| compound | symmetry | method | formation energy per atom [eV/atom] |
|---|---|---|---|
| Mg2Al2Se3Te2 | P-3m1 | MACE-MPA-0+D3(BJ) (machine-learned potential) | -0.89 |